Computed values

[PBEsol] ZrZn2Sb in I-4m2, no. 119, (100)-oriented surface, 4.0 Å film: work function Φ = 4.3 eV
[r2SCAN] Nb2CuZn3 in P63/mmc, no. 194, (10-10)-oriented surface, 8.7 Å film: work function Φ = 3.8 eV